Calculated properties

HSE06+D3 predicts that GeHgS$_{4}$Zn (I$\bar{4}$) has a cell volume per atom of 22.2 Å3/atom.
DFT-HSE06 predicts that the bismuth gold tantalum oxide Bi$_{12}$AuTa$_{3}$O$_{28}$ (P1) has an E$_{form}$ of -1.47 eV atom⁻¹.
r2SCAN+rVV10 predicts that the (210) surface of LiSrSb (Pnma) has a γ$_{surf}$ of 0.74 J m⁻².
the study of a defect (r2SCAN+rVV10, against HSE06's band edges) gives Te replacing I in cesium hafnium iodide Cs$_{2}$HfI$_{6}$ (Fm$\bar{3}$m) a ΔH$_{f}$ of the defect at E$_{F}$ = E$_{VBM}$ + E$_{g}$/2 in its most favorable growth limit of 1.27 eV.
DFT-r2SCAN predicts that Al$_{7}$FLi$_{2}$N$_{6}$O$_{2}$ (I$\bar{4}$m2) has a total magnetic moment per atom of 0.00 Bohr magnetons per atom.
DFT-r2SCAN gives Be2Sn3Se3S3Cl4 (P-1) a total magnetic moment per atom of 0.00 Bohr magnetons per atom.
DFT-r2SCAN gives TaWSi (Fmmm) a cell volume per atom of 15.2 Å3/atom.
r2SCAN+rVV10 gives the cesium rubidium scandium oxide CsRbSc$_{2}$O$_{4}$ (P$\bar{6}$m2) a density of 5.08 g cm⁻³, a signed distance to the hull of all other phases (positive above) of 43 meV/atom and an atomization energy per atom of 5.62 eV atom⁻¹.
r2SCAN+rVV10 predicts that the barium manganese arsenide BaMn$_{2}$As$_{2}$ (I4/mmm) has an E$_{form}$ of -1.00 eV atom⁻¹.
HSE06+D3 predicts that the strontium indium tin oxide Sr$_{19}$In$_{2}$Sn$_{19}$O$_{40}$ (C2) has a computed bandgap of 0.66 eV.
DFT-r2SCAN predicts that the niobium iron osmium antimonide Nb$_{4}$FeOs$_{3}$Sb$_{4}$ (P$\bar{4}$3m) has a total magnetic moment per atom of 0.00 Bohr magnetons per atom.
DFT-r2SCAN predicts that F$_{6}$In$_{2}$Si (Fm$\bar{3}$m) has a density of 4.11 g cm⁻³, a signed distance to the hull of all other phases (positive above) of 23 meV/atom and an atomization energy per atom of 4.37 eV atom⁻¹.